Computed values

Calculations on a surface Al atom (bonded to 3 N and F; 1.8 Å below the adsorbate-free surface's top heavy atom) beside intact adsorbed acetic acid on AlN (0001) face with adsorbed fluorine (F/top-layer Al atomic ratio = 0.75) (coverage 1.00 × 10¹⁴ cm⁻²) with r²SCAN on r²SCAN+rVV10 geometries (remark: the slab has an unscreened polarization field; a bond of the surface opens) yield a Bader effective charge of aluminum in the ground state of 2.42 e and a q_Bader(Al) with the core hole (hole charge included) of 2.68 e.

With r²SCAN on r²SCAN+rVV10 geometries, we obtain for a surface Al atom (bonded to 6 Ru and 2 Al, and to Ru of the adsorbate; 0.1 Å below the adsorbate-free surface's top heavy atom; one of 2 alike) beside intact adsorbed RuCp2 on clean RuAl(110) (coverage 1.00 × 10¹⁴ cm⁻²) (remark: partly dissociated, with a bond stretched by over 18%; at best metastable, as a reacted form is lower) a Bader effective charge of aluminum in the ground state of 1.89 e, a q_Bader(Al) with the core hole (hole charge included) of 0.45 e and a spread of the Al 2p3/2 initial-state shifts across like atoms (highest minus lowest) of 0.19 eV.